Computed values

compound	space group	case	method	remark	shortest Nb-N distance (among the unstrained crystal's neighbours, at the highest stress) [Å]	longest Nb-N distance (among the unstrained crystal's neighbours, at the highest stress) [Å]
NbN	Fm-3m, cubic	uniaxial tension along [111] superimposed on a constant hydrostatic tensile stress of 2 GPa, other stress components relaxed, stress and strain relative to the hydrostatic state	r²SCAN	in r2SCAN the structure is unstable, or nearly so, even before it's strained	2.52	2.52